Simulation summary

Task: estimate the r2SCAN ΔSCF on r2SCAN+rVV10 geometries result for a surface Hf atom (bonded to 6 O, and to O of the adsorbate; 1.6 Å below the adsorbate-free surface's top heavy atom; one of 2 alike) beside the adsorbed product of the step O-H* + VO(OiPr)3 → O-VO(OiPr)2* + iPrOH on hydroxylated (-111) surface of monoclinic HfO2 with 2.3 terminal and 2.3 bridging OH groups per nm² (surface concentration Γ = 0.76 nm⁻²) (remark: its lab check passed, but had no case like this; its calibration, in a metal, may not carry over; the product may have lower forms; less sure for a transition metal in a compound).
Answer: core-level Hf 4f7/2 binding energy (from the vacuum level of the adsorbate-free surface, calibrated to one measured line) 21.46 eV